Calculated properties

| formula | space group | system | theory | remark | specific surface energy [J m⁻²] |
|---|---|---|---|---|---|
| YB4 | P4/mbm | (100) surface, 7.1 Å film | r2SCAN | doubtful: it includes the strain energy of another functional's geometry | 2.53 |
| Al2Si2O7 | C2/c | (001) surface, 13.2 Å film | PBE | doubtful: it includes the strain energy of another functional's geometry | 1.42 |